Task: estimate the rVV10 result for Ta2W2Se6TeS in Cm (remark: doubtful: the cell and its end members may not have kept one structure).
Answer: enthalpy of mixing ΔH_mix from the Pm end members TaWSe3Te and TaWSe3S 0.085 meV/atom